First-principles data

- SnO, sheet, +3% biaxial strain in its plane: DFT (PBE) valence band maximum below the vacuum level 5.17 eV
- layered LiCoO2 in R-3m, -1.5% biaxial strain in the (11-20) plane, other dimensions held: DFT (PBEsol) (remark: doubtful) hole conductivity effective mass (directional harmonic mean) 3.339 m_e
- TaNbO5 in I4mm, #107, under 6 GPa pressure: DFT (PBE) a-axis length 5.249 Å, c 9.352 Å, density 4.560 g cm⁻³, average nearest-neighbor distance 1.890 Å, minimum distance from O to its nearest neighbors 1.864 Å, longest O–X distance (X = first-shell neighbor) 1.921 Å
- LaIrGe3 in I4mm, #107: rev-vdW-DF2 N(E) within ~0.2 eV of E_F 0.290 states/eV per atom